We ran optB88-vdW//rev-vdW-DF2 on the surface reaction MoOCl4_ads → MoOCl3_ads + Cl_ads on Mo(110) with 5.3 × 10¹⁴ cm⁻² of preadsorbed Cl (1.12 nm² cell) (remark: the same calculation in rev-vdW-DF2 missed its lab check on clean surfaces' barriers; the layer rearranges into a higher form than its reference, and a lower one may exist; it may split as it lands) and found that its activation energy (E_a) relative to the adsorbed reactant state is 0.37 eV and its reverse barrier referenced to the products adsorbed separately is 0.91 eV.
We ran rev-vdW-DF2 on Al(C2H5)Cl2* → Al(C2H5)Cl* + Cl* on the Al-terminated θ-CuAl2(001) surface (remark: this method missed its lab check) and found that its activation energy (E_a) relative to the adsorbed reactant state is 0.28 eV and its E_TS relative to the gas-phase reactant is -1.41 eV.